Ti [P63/mmc], free-standing 0.58 nm diameter [0001] nanowire, 7 atoms per repeat
functional: r2SCAN meta-GGA
fractional coordination loss 1 − ⟨Z⟩/Z_bulk of the ideal cut (neighbors within 3.45 Å): 48 %
share of atoms with fewer nearest neighbours than in the bulk (ideal cut): 100 %

α-cristobalite SiO2(101) with 4.9 single silanols per nm², band of the antisymmetric Hf-Cl stretch of Cl bonded to Hf (one mode per cell) at the reacting site before the step O-HfCl3* + H2Se → O-HfCl2(SeH)* + HCl (earlier: HfCl4 binds at O-H and loses Cl as HCl), 1.6 nm² cell
functional: HSE06-D3(BJ)
remark: not checked against measurements; less sure, as it couples to atoms that were held
infrared intensity per cell for polarization perpendicular to the surface: 4.0 km/mol

monoclinic HfO2 [P21/c], W on Hf's site next to interstitial H, charge 0, spin 1/2, about C1 symmetry, nucleus: H with 1 W at 1.64 Å, part of the defect, 1.64 Å from the atom with the most spin
functional: DD-PBE0 on HSE06 geometries
isotropic ¹H HFCC a_iso: -54.0 MHz
electron–nuclear dipolar coupling A_dip of ¹H (A∥ = A_iso + 2A_dip): 10.6 MHz
integrated spin magnetization in the atom's Voronoi volume: -0.002 electrons

bimolecular gas-phase exchange SiHCl3 + Ga(CH3)3 → SiHCl2CH3 + Ga(CH3)2Cl
functional: PW6B95-D3(BJ)//ωB97X-D3(BJ)
remark: not checked against measurements
enthalpy change of the reaction at 298 K: -72.8 kJ/mol

GaN, layered hexagonal, buckling suppressed by constraint, cation-site dopants Ca (8.33%) and Si (8.33%), in-plane cell vectors of the wurtzite phase's (0001) plane scaled by 0% biaxial strain, one special quasi-random Ga40Ca4Si4N48 cell
functional: r2SCAN+rVV10
effective coordination number of Ga: 3.2
average bond length of Ga: 1.861 angstrom
effective coordination number of Ca: 4.2
average bond length of Ca: 2.177 angstrom
effective coordination number of Si: 3.5
average bond length of Si: 1.745 angstrom

bare Rh(111), band of the antisymmetric deformation of CH3 bonded to two Rh (the lower in wavenumber of 2 such; one mode per cell) at the reacting site after the step AlMe3 → AlMe2* + Me*, 1.0 nm² cell
functional: rev-vdW-DF2
remark: not checked against measurements; the product may have lower forms
infrared intensity per cell for polarization perpendicular to the surface: 0.0 km/mol

hexagonal La2O3 with a bare (0001) surface, surface O atom (bonded to O and 3 La; 1.5 Å below the adsorbate-free surface's top heavy atom) beside reacted XeF2 (split into Xe (on La) and 2 × F (on La)), adsorbate coverage of 0.83 per nm²
functional: r2SCAN ΔSCF on r2SCAN+rVV10 geometries
remark: its lab check passed, but had no case like this; the substrate's O line converged slowly; other products may be lower; a little less sure, as it converged slowly
oxygen 1s core-electron binding energy shift (ΔCEBE) from the same level in the substrate: 2.97 eV
O 1s XPS shift due to final-state effects, measured from the substrate's own peak: 0.42 eV

zinc-blende SiGe [F-43m, No. 216], substitutional iron impurity at the silicon site, an ordered alloy, charge 0, spin 2, about C3v symmetry, nucleus: Ge with 4 Si at 2.39 to 2.40 Å, 6.06 Å from the atom with the most spin, mean of 6 alike
functional: r2SCAN on HSE06 geometries
remark: a mean over unlike nuclei or directions; the isotropic part lacks core polarization
⁷³Ge Fermi contact hyperfine interaction: -1.59 MHz
⁷³Ge anisotropic hf coupling A_aniso (A∥ = A_iso + 2A_aniso): -0.28 MHz

α-AlF3(01-12) with one added AlF3 unit, ligand transfer F* + AlCl(CH3)2 → Cl* + AlF(CH3)2, which hands Cl to the added Al atom (originally bonded to 5 F), 1.92 nm² cell
functional: transition-state theory on HSE06-D3(BJ)//r2SCAN+rVV10
remark: r2SCAN+rVV10 missed its lab check on barriers; a higher saddle may lie on the way; a more strongly bound state lies off this path; the barrier may be largely the molecule's release from another site; the products lie above the transition state
log10 k (k in s⁻¹) at 150 °C, starting from the adsorbed state: -7.2
log10 k (k in s⁻¹) at 250 °C, starting from the adsorbed state: -3.1
log10 k (k in s⁻¹) at 350 °C, starting from the adsorbed state: -0.3

the reaction CH3CH2I* → C2H5* + I* on Mo(110) precovered with 10.7 O per nm², 1.12 nm² cell
functional: r2SCAN+rVV10//rev-vdW-DF2
remark: the same calculation in rev-vdW-DF2 missed its lab check on clean surfaces' barriers; the layer has a lower arrangement that the search missed; the barrier may be too high, as the path starts above the reactants' lowest state; the layer rearranges into a higher form than its reference, and a lower one may exist
E_a from the adsorbed reactant: 0.77 eV
reverse barrier height, E_b,rev, from products at infinite separation on the surface: 2.35 eV
transition-state energy relative to that on the clean surface, both referenced to the gas phase: 0.76 eV

bimolecular gas-phase exchange SnCl4 + SiH(CH3)3 → SnHCl3 + SiCl(CH3)3
functional: PBE0-D3(BJ)//ωB97X-D3(BJ)
remark: not checked against measurements
enthalpy of activation at 298 K (singlet pathway, from separated reactants): 97.5 kJ/mol

amorphous ternary oxide containing indium and gallium in a mole ratio of 2 to 1, Ga atom (bonded to 4 O; 3.05 Å from the defect) at interstitial H (charge -1; as H on metal; nearest metals In at 1.9 Å, In at 2.3 Å, Ga at 3.0 Å, Ga at 3.1 Å and In at 3.2 Å)
functional: r2SCAN meta-GGA
remark: not checked against measurements; a learned potential made the glass; usually not the lowest form at this charge; without the cell's charged background, about 0.2 eV higher per unit of positive charge; with the core hole its sign may differ
ΔE_B(Ga 1s, initial state) with respect to the pristine-film Ga average: 0.14 eV
initial-state Ga 1s core-level binding energy shift relative to the same atom in the defect-free structure: -0.10 eV

amorphous Si3N4 with 4.3 NH2 and 4.3 NH per nm², reaction NH2* + H2S → SH* + NH3 (surface group's replacement), periodic cell with a 1.16 nm² cross section
functional: r2SCAN+rVV10
remark: one patch of a glass that a learned potential made
energy of the slab's highest occupied state with respect to vacuum prior to reaction: -4.51 eV
slab LUMO energy relative to vacuum before the reaction step: -0.78 eV
μ_z(TS) − μ_z(initial surface) per cell with z pointing out of the surface: -0.32 e Å
TS partial charge on the reacting Si atom (Hirshfeld partitioning): 0.48 e

Ru(CH3)Cp(CO)2 adsorbed on Ru(0001) precovered with 7.5 CO per nm², simulation cell of 1.59 nm² in the surface plane
functional: r2SCAN+rVV10//rev-vdW-DF2
remark: the same calculation in rev-vdW-DF2 missed its lab check on clean surfaces
chemisorption or physisorption energy (negative if bound): -2.97 eV

β-Ga2O3 [C2/m, No. 12], pair made of a lithium interstitial and a substitutional beryllium impurity at the gallium site, charge +1, spin 1/2, on the Ga site with 4 O at a mean 1.84 Å, about Cs symmetry, nucleus: Be with 3 O at 1.56 to 1.58 Å and 1 Li at 2.34 Å, part of the defect, 2.74 Å from the atom with the most spin
functional: HSE06 hybrid DFT
A_iso(⁹Be): 0.40 MHz
dipolar hyperfine coupling constant T of ⁹Be (A∥ = a_iso + 2T): -0.43 MHz
quadrupole interaction constant eQV_zz/h for ⁹Be: 2.06 MHz
η: 0.24
integrated spin magnetization in the atom's Voronoi volume: -0.003 electrons
integrated p spin density inside the atomic PAW sphere: -0.002 electrons

W [Im-3m, No. 229], ordered alloy formed by replacing 1 out of every 16 W atoms with Cu, uncharged W15Cu ordered cell, symmetry Pm-3m, pulled along [100] under uniaxial stress
functional: r2SCAN meta-GGA
elastic strain energy per atom under a tensile strain of 1%: 1.8 meV atom⁻¹
elastic strain energy per atom under a tensile strain of 2.5%: 11.3 meV atom⁻¹
elastic strain energy per atom under a tensile strain of 5%: 41.9 meV atom⁻¹
elastic strain energy per atom under a tensile strain of 7.5%: 87.0 meV atom⁻¹
elastic strain energy per atom under a tensile strain of 10%: 141.0 meV atom⁻¹
elastic strain energy per atom under a tensile strain of 12.5%: 198.0 meV atom⁻¹

amorphous In-Ga-Zn oxide (In:Ga:Zn = 1:4:1), O atom (bonded to 3 Ga; 2.66 Å from the defect) at interstitial H (charge -1; as H on metal; nearest metals In at 1.8 Å, Ga at 2.2 Å, Ga at 2.5 Å, Ga at 2.7 Å and In at 2.8 Å)
functional: LAK on r2SCAN geometries
remark: such values missed their lab check; a learned potential made the glass; usually not the lowest form at this charge; includes a lasting rearrangement of the glass
¹⁷O quadrupole coupling constant (C_Q): 4.88 MHz

cubic diamond (C), pair made of substitutional tin and substitutional aluminum, charge 0, spin 1/2, about Cs symmetry, nucleus: Al with 9 C at 1.76 to 2.25 Å and 1 Sn at 2.32 Å, part of the defect, 1.76 Å from the atom with the most spin
functional: HSE06 hybrid DFT
remark: the isotropic part lacks core polarization
isotropic hyperfine parameter a for ²⁷Al: -53.7 MHz
²⁷Al anisotropic hyperfine constant b (A∥ = a + 2b): 8.43 MHz

corundum (Al2O3), pair made of a hydrogen interstitial and a substitutional yttrium impurity at the aluminum site, charge -1, atom: Y with 1 H at 1.83 Å and 6 O at 2.10 to 2.27 Å, part of the defect
functional: r2SCAN meta-GGA
ground-state q_Bader(Y): 2.08 e

adsorbed O atom on O-precovered Ir(211), precoverage 5.5 × 10¹⁴ cm⁻², simulation cell of 1.82 nm² in the surface plane
functional: r2SCAN+rVV10//rev-vdW-DF2
remark: the same calculation in rev-vdW-DF2 missed its lab check on clean surfaces; the search may have missed a lower arrangement of the layer; the clean surface's cell may differ in width
ΔΔE_ads vs. clean surface (positive = weaker binding): 1.10 eV

the aqueous cleavage of the Sc-N bond of ScCl2(H2O)-NHSc(OH)2(H2O) (a cluster model of ScN) by H3PO4, 3 further explicit waters, etchant at 1 mol/L, an alternative to the lowest path found, a path on which the metal first binds the new group
functional: LC-ωPBE-D3(BJ)/SMD//B3LYP-D4
remark: this method missed its lab check; the metal has fewer neighbors than in many solids, so may react far more easily than its film; the metal may hold too few waters; ωB97M-V's barriers on metals are below measured ones; forms with a further bridge, which can be much lower, were left out
maximum Gibbs energy rise from the reactants or any minimum to a later transition state at 25 °C: 77.2 kJ/mol

rock-salt MgO, aluminum interstitial, charge state +1, free-carrier scattering neglected, defect concentration 1 × 10²⁰ cm⁻³
functional: PBEsol (partly with r2SCAN force constants) + T-matrix and Boltzmann transport
remark: the same calculation in r2SCAN missed its lab check on dopants that give free carriers; the defect's scattering is probably a little low
lattice thermal conductivity (T = 300 K, boundary mean free path Λ_b = 20 nm): 13.0 W m⁻¹ K⁻¹
lattice thermal conductivity (T = 300 K, boundary mean free path Λ_b = 100 nm): 18.0 W m⁻¹ K⁻¹
lattice thermal conductivity (T = 300 K, boundary mean free path Λ_b = 1000 nm): 23.2 W m⁻¹ K⁻¹

otherwise hydrogen-terminated Si(110) surface, reaction Ge2H6(g) → Ge2H5* + H* (dissociative adsorption) at two top atoms that face each other across a trough (bare Si and bare Si), 1.25 nm² slab cell
functional: transition-state theory on rev-vdW-DF2//r2SCAN+rVV10
remark: r2SCAN+rVV10 missed its lab check on barriers; a barrierless path may exist
log10 of the gas-surface reaction rate in s⁻¹ per free site at a reactant gas pressure of 1 Torr and 400 °C: 4.3
log10 of the gas-surface reaction rate in s⁻¹ per free site at a reactant gas pressure of 1 Torr and 600 °C: 3.7
log10 of the gas-surface reaction rate in s⁻¹ per free site at a reactant gas pressure of 1 Torr and 800 °C: 3.3
log10 of the gas-surface reaction rate in s⁻¹ per free site at a reactant gas pressure of 1 Torr and 1000 °C: 3.1

adsorbed Ru(cyclo[C(CH2CH2)CHCHCHCH]) on RuAl(110) with an outermost layer of both Al and Ru atoms
functional: r2SCAN+rVV10//rev-vdW-DF2
remark: the same calculation in rev-vdW-DF2 missed its lab check; the slab's lower magnetic state isn't used
E_form (ref. Ru(s), CH4(g), H2(g)): 7.10 eV

Si vacancy near the SiO2/Si(111) interface, Si side of interface 2, 0.7 Å in, 1×O + 3×Si bonding
functional: TASK
remark: one site in one model; one charge is only metastable; the same calculation in HSE06 missed its lab check
-1/-2 CTL with respect to the VBM of Si: 1.22 eV

4H-SiC [P6_3mc, No. 186], ruthenium interstitial, total magnetic moment 0 μB for q = 0 and 1 μB for q = -1
functional: r2SCAN + one-dimensional multiphonon theory with HSE06 coupling
remark: one charge is never the lowest (negative U); from an extrapolated curve; such values missed their lab check badly, and real capture can be far faster
direct MPE electron capture cross section at room temperature (initial charge 0): 2.6e-15 cm²

MoI4* → MoI3* + I* on H-precovered, Si-terminated tetragonal MoSi2(112) (7.3 H/nm²), simulation cell of 1.24 nm² in the surface plane
functional: rev-vdW-DF2
remark: this method missed its lab check on clean surfaces' barriers; the surface itself rearranges; the layer rearranges into a higher form than its reference, and a lower one may exist; it may split as it lands
E_a from the adsorbed reactant: 0.15 eV

a 5-atom Pd cluster on bare GaAs(110), lowest flat-lying form
functional: r2SCAN+rVV10
remark: an atom lies within the surface; the flat form isn't level
smallest Pd-Pd separation within the cluster: 2.65 angstrom
d_min to surface As: 2.36 angstrom
net Bader charge of the cluster: -1.11 e
m_s of the cluster (Hirshfeld, net): 0.0 μ_B
binding energy of the cluster to the surface, relative to the free cluster in the same frozen geometry (positive if bound): 12.61 eV

Si3H8* → SiH3SiH2SiH2* + H* step on Si-terminated Mo3Si(110) at a PF3 precoverage of 3.7 nm⁻², simulation cell of 1.35 nm² in the surface plane
functional: RPBE//rev-vdW-DF2
remark: the layer rearranges into a higher form than its reference, and a lower one may exist
reverse barrier height, E_b,rev, from products at infinite separation on the surface: 0.39 eV
transition-state energy relative to the gas-phase reactant: 0.68 eV
transition-state energy relative to that on the clean surface, both referenced to the gas phase: 1.46 eV

hydroxylated (001) surface of anatase TiO2 with 4.7 terminal OH groups per nm², C atom (in C2H8NOTi; bonded to 3 H and N; one of 2 alike) of the adsorbed product of the step (O)2Ti(NMe2)2* + H2O → (O)2Ti(NMe2)(OH)* + HNMe2 (earlier: Ti(NMe2)4 binds at O-H and loses NMe2 as HNMe2, then the grafted group loses NMe2 as HNMe2 to another O-H), adsorbate coverage of 0.78 per nm²
functional: r2SCAN ΔSCF on r2SCAN+rVV10 geometries
remark: its lab check passed, but had no case like this; the real surface's full reconstruction is left out; one NMe2 had taken a further hydrogen beforehand, which the equation doesn't show; the product may have lower forms
BE(C 1s) relative to E_vac of the surface prior to adsorption (single-line experimental calibration): 292.14 eV

a regular Si-Si bond with added H near the interface of SiO2 on relaxed Si0.5Ge0.5(001), 0.7 Å into the Si0.5Ge0.5 from interface 2
functional: HSE06 hybrid DFT
remark: one site in one model; the passivant doesn't stay bonded at the defect
net spin magnetic moment in charge state -1: 0.00 μ_B
H–Si bond length, the shortest bond of the H atom, in charge state -1: 1.531 angstrom
partial charge of the hydrogen atom from intrinsic atomic orbitals, charge state -1: -0.17 e

Ge(111) with a monolayer of H (one on each outermost Ge atom), etch step (*Ge)SiH2(OH) + HF(g) + H2O(g) → *GeH + H2O(g) + SiH2F(OH)(g) (HF breaking the last Si-Ge back bond, with H2O as the proton's relay), periodic slab with a lateral area of 1.25 nm²
functional: transition-state theory on r2SCAN+rVV10
remark: this method missed its lab check on barriers
log₁₀ of the surface reaction rate constant k (s⁻¹) from the adsorbed state at 25 °C: -5.7
log₁₀ of the surface reaction rate constant k (s⁻¹) from the adsorbed state at 250 °C: 1.0
log₁₀ of the surface reaction rate constant k (s⁻¹) from the adsorbed state at 600 °C: 4.5